Computed values

With DFT-r2SCAN, we obtain for KNa2P in Pmmn, no. 59 a lowest zone-center optical phonon frequency (negative if imaginary) of 52.01 cm-1.

With r2SCAN+rVV10, we obtain for ordered MoS0.5Se0.5Te in R3m, no. 160 (+2.4% biaxial strain in (0001), no Poisson relaxation) a lowest zone-center optical phonon frequency (negative if imaginary) of 23.72 cm-1.

With DFT-HSE06, we obtain for 27R-SiC in R3m, no. 160 (ε_[1-100] = +3%, uniaxial) a lowest zone-center optical phonon frequency (negative if imaginary) of 101.4 cm-1.

With DFT-r2SCAN, we obtain for MoN in P63/mmc, no. 194 a lowest zone-center optical phonon frequency (negative if imaginary) of 113.7 cm-1.